With PW91, we obtain for Ni₄GeSi₃ (R3) a density of states within about 0.2 eV of the Fermi level of 0.356 states/eV per atom. With BLYP, we obtain for HfZr₃O₈ (C2/m) a calculated smallest direct gap of 3.761 eV. Calculations on W3MoO12 (P4mm) (at 4 GPa) with rSCAN yield a calculated smallest direct gap of 0.710 eV. With DFT (LDA), we obtain for SnSi₄C₅ (P3m1) an energy of formation of 0.07 eV/atom. Calculations on WGeSi (Amm2) (uniaxially strained by +2% along [010], zero transverse strain) with DFT-PBE (remark: doubtful) yield a density of states within about 0.4 eV of the Fermi level of 0.206 states/eV per atom. With PET-MAD-S 1.6 (machine-learned potential), we obtain for SrAl₂Ga₂ (P-3m1) a shear modulus (Hill average) of 18.93 GPa, a Young's modulus (Hill average) of 49.79 GPa, an elastic constant C11 of 81.73 GPa, an elastic constant C12 of 31.31 GPa, an elastic constant C13 of 36.12 GPa and an elastic constant C33 of 47.38 GPa. Calculations on GePbC₂ (R3m) with MS2 (remark: doubtful: it includes the strain energy of another functional's geometry) yield an energy of formation of 1.05 eV/atom. With vdW-DF-C09, we obtain for LaAu (Pm-3m) an energy of formation of -0.66 eV/atom.